{"formula": "Au3AsS3", "sg": "No. 161", "xc": "GGA-PBEsol", "electron effective mass [electron masses]": 0.30}
{"formula": "zinc silicon nitride", "sg": "No. 160", "xc": "LDA", "electron effective mass [electron masses]": 0.25}
{"formula": "MgZn3S2Se2", "sg": "No. 156", "xc": "rSCAN", "electron effective mass [electron masses]": 0.18}
{"formula": "SiBr4", "sg": "P21/c", "case": "+0.75% uniaxial strain along [001]", "xc": "r2SCAN+D3(BJ)", "electron effective mass [electron masses]": 0.73}
{"formula": "titanium orthosilicate", "sg": "No. 3", "xc": "GGA-PBEsol", "electron effective mass [electron masses]": 1.72}
{"formula": "LuNbO4", "sg": "P-4m2", "xc": "r²SCAN", "remark": "doubtful", "electron effective mass [electron masses]": 0.67}
{"formula": "MgGeP2", "sg": "I-42d", "xc": "GLLB-SC", "electron effective mass [electron masses]": 0.46}
{"formula": "W3MoSe6Te2", "sg": "No. 156", "case": "-1.5% biaxial strain in the (0001) plane", "xc": "GLLB-SC", "electron effective mass [electron masses]": 0.49}
{"formula": "W3MoS8", "sg": "No. 44", "case": "+1% uniaxial strain along [100]", "xc": "PBE+D3(BJ)", "remark": "doubtful", "electron effective mass [electron masses]": 0.57}
{"formula": "PbSb2O6-type strontium metaantimonate", "sg": "No. 162", "case": "-2% uniaxial strain along [0001]", "xc": "PBE+D3(BJ)", "electron effective mass [electron masses]": 0.40}
{"formula": "NaPb2LaTi4O12", "sg": "No. 111", "xc": "GGA-PBE", "electron effective mass [electron masses]": 0.69}
{"formula": "stishovite (silicon(IV) oxide)", "sg": "No. 136", "xc": "r²SCAN", "electron effective mass [electron masses]": 0.43, "experiment": "SiO2 (amorphous): electron mass 0.5 m_e (film, tunnelling effective mass, thermally grown thin oxide, Fowler-Nordheim tunnelling)"}
{"formula": "NaLiBi2O6", "sg": "No. 146", "xc": "GGA-PBEsol", "electron effective mass [electron masses]": 0.53}
{"formula": "BeZnS2", "sg": "No. 160", "case": "+3% biaxial strain in the (0001) plane, other dimensions held", "xc": "GGA-PBEsol", "electron effective mass [electron masses]": 0.42}
{"formula": "AlTaO4", "sg": "Cmc21", "xc": "PBE+U", "remark": "doubtful", "electron effective mass [electron masses]": 2.25}
{"formula": "In4Se3S", "sg": "No. 156", "xc": "revPBE+D3(BJ)", "electron effective mass [electron masses]": 0.09}